amorphous HfO$_{2}$ with 6.7 OH/nm², reaction Hf(NEtMe)4 → HfC12H32N4(H)* (in which the surface's O-H bond parts, with what it took from the surface in brackets; Hf(NEtMe)4 = tetrakis(ethylmethylamido)hafnium) at a full inhibitor layer of (dimethylamino)trimethylsilane (bound by SiMe3(NMe2) + H* → SiC3H9* + C2H7N; 2.5 per nm²), less one molecule per cell,, 1.19 nm² of surface per supercell
functional: optB88-vdW//r2SCAN+rVV10
remark: not checked against measurements; crowded by its periodic images; one patch of a glass that a learned potential made
activation energy from the adsorbed state: 0.79 eV

Zr at the Σ17 (530)[001] symmetric tilt grain boundary in bcc Mo, one solute atom per 0.87 nm²
functional: RPBE
remark: only its sign in r2SCAN was checked against measurements
Rice-Wang embrittlement energy per solute atom, signed negative for embrittlers and positive for cohesion enhancers, solute not redistributed after cleavage: -0.14 eV